Simulation summary

| formula | space group | system | method | adsorption energy of whole NH3 in r2SCAN [eV] |
|---|---|---|---|---|
| Ta4C3N | Pm-3m | (100) surface | DFT (r2SCAN) | -1.08 |
| InY2Se(10-10) slab | P63/mmc | - | DFT (r2SCAN) | -1.02 |
| SnPr3(111) slab | Pm-3m | - | DFT (r2SCAN) | -0.76 |
| SnNb(110) slab | P213 | - | DFT (r2SCAN) | -1.04 |